DFT results

crystal; symmetry; case; method; remark; result
CsLi3Ta4O12; Im-3; -; PBEsol; -; median energy of the optical transitions 5.991 eV
ordered Sn0.8Ge0.2Te; I4; +3% biaxial strain in the (001) plane; HSE06; -; calculated smallest direct gap 0.876 eV
La10Ag8ZnCu; I4/mmm; -; r2SCAN; -; volume 27.3 Å³/atom
Sb6AlN3As4; R3m; -; PBEsol; -; formation energy 0.25 eV/atom
CsCl3; R-3m; -; evGW@r2SCAN; -; calculated smallest direct gap 7.478 eV
NaPb2GaO4; I-42m; -; MACE-MPA-0 (machine-learned potential); without LO-TO splitting; highest zone-center phonon frequency 522 cm-1
Al6N5As; R3; -; vdW-DF2; -; volume 12.7 Å³/atom
Ag2InF5; Cmcm; -; PBE0; -; calculated smallest direct gap 3.809 eV
KLiMnCl6; P312; -; LDA; -; net magnetic moment 0.33 μB/atom
Fe14CoCd; Cmmm; -; PET-OMat-S (machine-learned potential); -; volume 12.1 Å³/atom
SnBrI; Pnma; -; LDA; doubtful; mean electron effective mass 0.30 m_e
SrBaHfVO6; F-43m; spins ferromagnetic; LDA; -; net magnetic moment 0.09 μB/atom
Ga3Al3P4N2; P3m1; -; PBEsol+D3(BJ)-ATM; -; volume 16.5 Å³/atom
Ca2RuAsO6; C2/m; -; MS-PBEl; doubtful: it includes the strain energy of another functional's geometry; formation energy -1.80 eV/atom
Rb4WO5; I4; -; MGGAC; -; mean electron effective mass 0.65 m_e
Ga2AlAs3; I-4m2; -; r2SCAN; -; "lattice constant a 4.012 Å; lattice constant c 16.99 Å; density 4.750 g/cm³; mean distance to the nearest neighbour 2.454 Å; shortest distance from Al to its first shell of neighbours 2.453 Å; longest distance from Al to its first shell of neighbours 2.453 Å"
MgBe4SSe4; R3m; -; evGW@r2SCAN; -; calculated smallest direct gap 4.618 eV
PdPt7Sn; Imm2; -; SCAN+rVV10; -; density of states within about 0.2 eV of the Fermi level 0.912 states/eV per atom
Cr3FeS4; I-42m; -; TM; -; "density of states within about 0.2 eV of the Fermi level 0.881 states/eV per atom; spin polarisation near the Fermi level 34.13 %; largest spin moment on one atom 3.040 μB"
C24H16S2; P21/c; at 0.5 GPa; HSE06+D3; -; mean electron effective mass 1.93 m_e
Zr4PtIn2Ga; I4/mmm; -; PBEsol; -; volume 19.6 Å³/atom
eta-AuSn4; Ccce; +5.4% shear strain between [001] and [100]; r2SCAN; -; "density of states within about 0.2 eV of the Fermi level 0.412 states/eV per atom; energy relative to the unstrained cell 6.795 meV/atom; shear stress 1.589 GPa"
ScHI2; R3m; +3% shear strain between [1-100] and [0001]; HSE06+BSE; -; "binding energy of the lowest direct exciton 0.416 eV; energy of the lowest bright exciton 2.869 eV; refractive index at 589 nm with excitons 2.924"
CGe2Si5; Pmm2; -; PET-OMAD-S (machine-learned potential); -; formation energy 0.19 eV/atom